First-principles data

1. TlBiTe2 (thallium bismuth ditelluride) in R-3m: r²SCAN+rVV10 density 8.00 g/cm³, energy above competing phases -36 meV/atom, cohesive energy 2.82 eV/atom; vs experimental value: density 8.15 g/cm³ (X-ray density)
2. Sr2NaAsI2 in Pmmn: r2SCAN meta-GGA density 4.12 g/cm³, cohesive energy 3.28 eV/atom